Calculated properties

Crystal & Symmetry & Theory & Remark & Result \\
\hline
LiBa3CeMgCd4As7 & R3m & hybrid DFT (HSE06) & - & BTE-calculated a-axis lattice thermal conductivity κ_L at T = 300 K at the HSE06 level 3.10 W/mK; lattice thermal conductivity κ_b at 300 K from HSE06 BTE calculations 3.10 W/mK; c-axis κ_l at T = 300 K obtained by solving the BTE at the HSE06 level 1.71 W/mK; phonon mean free path at 50% cumulative lattice thermal conductivity at 300 K (BTE, HSE06) 34.4 nm; orientation-averaged phonon thermal conductivity at 300 K excluding phonon-isotope scattering (BTE with the HSE06 hybrid functional) 2.66 W/mK; four-phonon scattering fraction for heat-carrying phonons at 300 K (BTE, HSE06) 5.6 % \\
Zn2BeO3 & Imm2 & hybrid DFT (HSE06) & - & BTE-calculated a-axis lattice thermal conductivity κ_L at T = 300 K at the HSE06 level 23.38 W/mK; lattice thermal conductivity κ_b at 300 K from HSE06 BTE calculations 23.08 W/mK; c-axis κ_l at T = 300 K obtained by solving the BTE at the HSE06 level 20.31 W/mK; phonon mean free path at 50% cumulative lattice thermal conductivity at 300 K (BTE, HSE06) 74.4 nm; orientation-averaged phonon thermal conductivity at 300 K excluding phonon-isotope scattering (BTE with the HSE06 hybrid functional) 24.15 W/mK; four-phonon scattering fraction for heat-carrying phonons at 300 K (BTE, HSE06) 5.2 % \\
Ru2SrO6 & P-31m & hybrid DFT (HSE06) & without scattering by spins & BTE-calculated a-axis lattice thermal conductivity κ_L at T = 300 K at the HSE06 level 9.82 W/mK; lattice thermal conductivity κ_b at 300 K from HSE06 BTE calculations 9.82 W/mK; c-axis κ_l at T = 300 K obtained by solving the BTE at the HSE06 level 4.10 W/mK; orientation-averaged phonon thermal conductivity at 300 K excluding phonon-isotope scattering (BTE with the HSE06 hybrid functional) 8.02 W/mK; largest principal value of the lattice thermal conductivity tensor at 300 K (HSE06, phonon BTE) 9.82 W/mK \\
WLaB4 & P6/mmm & hybrid DFT (HSE06) & without scattering by electrons; metallic, and in good metals electrons carry most of the heat; the lattice part leaves out scattering by electrons, so may be too high & BTE-calculated a-axis lattice thermal conductivity κ_L at T = 300 K at the HSE06 level 45.40 W/mK; lattice thermal conductivity κ_b at 300 K from HSE06 BTE calculations 45.40 W/mK; c-axis κ_l at T = 300 K obtained by solving the BTE at the HSE06 level 12.24 W/mK; orientation-averaged phonon thermal conductivity at 300 K excluding phonon-isotope scattering (BTE with the HSE06 hybrid functional) 38.58 W/mK; largest principal value of the lattice thermal conductivity tensor at 300 K (HSE06, phonon BTE) 45.40 W/mK \\